Simulation summary

MoS2-WS2-MoS2 sandwich structure with AbA-CaC-AcA stacking order from bottom to top, stacking listed bottom to top, anions in uppercase, layers strained to a common in-plane lattice constant by rev-vdW-DF2 with spin-orbit coupling (remark: not checked against measurements) → computed band gap 1.0 eV
tetragonal (P42/nmc) ZrO2 with Lu on 6.25% of the cation sites and Nb on 6.25% of the cation sites, stress-free, one quasi-random Zr28Lu2Nb2O64 cell by HSE06 on r²SCAN+rVV10 geometries (remark: not checked against measurements) → computed band gap (counting any defect levels) 4.8 eV
rutile TiO2 with 1 Be for Ti and 2 Ta for Ti in 16 formula units, lowest arrangement found, stress-free, space group Cm by HSE06 on r²SCAN+rVV10 geometries (remark: not checked against measurements; the rutile cell is partly reconstructed; the rutile cell can't hold a distortion that may lower it) → computed band gap 3.5 eV
polar o-Hf0.5Zr0.5O2 with 6.25% of the cations replaced by Ga and 1.56% of the O sites left vacant as compensation, (001) epitaxial film, biaxial strain of -3%, alloy modelled by one Hf15Zr15Ga2O63 SQS, spatially uniform switching via a tetragonal structure by HSE06 on r²SCAN+rVV10 geometries → computed band gap (at the transition state) 5.3 eV
wurtzite AlN alloyed with Mg and Sn at 4.17% and 4.17% of the cation sites, respectively, zero external stress, random alloy modelled by one Al44Mg2Sn2N48 SQS by HSE06 on r²SCAN+rVV10 geometries (remark: this method missed its lab check) → computed band gap (counting any defect levels) 4.7 eV
α-In2Se3-like monolayer Ga2Se3, biaxial strain: +4%, starting geometry for relaxation: polar, metal coordination: 4 (bottom), 6 (top) by GGA-PBEsol (remark: not checked against measurements) → computed band gap 0.7 eV
antipolar o-Hf0.5Zr0.5O2 (Pbca) with 3.12% of cation sites occupied by La and 3.12% by Ta, zero external stress, random alloy modelled by one Hf15Zr15LaTaO64 SQS by HSE06 on r²SCAN+rVV10 geometries (remark: not checked against measurements) → computed band gap (counting any defect levels) 5.3 eV
(Ca, Mo)-codoped t-ZrO2 (P42/nmc) with dopants on 3.12% and 3.12% of cation sites, respectively, zero external stress, random alloy modelled by one Zr30CaMoO64 SQS by LDA (remark: not checked against measurements) → computed band gap (counting any defect levels) 2.3 eV
periodic (001) heterostructure of alternating SrTiO3 and SrSnO3 perovskite layers, 1/1 cation-layer sequence, zero stress, sp. gr. P1 by HSE06 on r²SCAN+rVV10 geometries (remark: not checked against measurements; its symmetry isn't settled) → computed band gap 3.8 eV
MgO:Be (rock salt, 8 Be_Mg in 16 f.u.), most favorable arrangement found, P1 symmetry, no external stress by HSE06 on r²SCAN+rVV10 geometries (remark: not checked against measurements; the rock-salt cell is probably only metastable; the rock-salt cell is far from its ideal form) → computed band gap 6.2 eV
HfO2 with the monoclinic P21/c structure and 18.8% cationic substitution by Si, zero external stress, random alloy modelled by one Hf26Si6O64 SQS by HSE06 on r²SCAN+rVV10 geometries (remark: not checked against measurements; the monoclinic phase is strongly distorted) → computed band gap (counting any defect levels) 5.4 eV
Ga-doped tetragonal (P42/nmc) ZrO2 with Ga on 6.25% of cation sites and compensating vacancies on 1.56% of O sites, -1% biaxial strain relative to the polar phase's (111) plane, lowest-energy orientation for this phase, one Zr30Ga2O63 SQS cell by HSE06 on r²SCAN+rVV10 geometries (remark: not checked against measurements) → computed band gap (counting any defect levels) 5.5 eV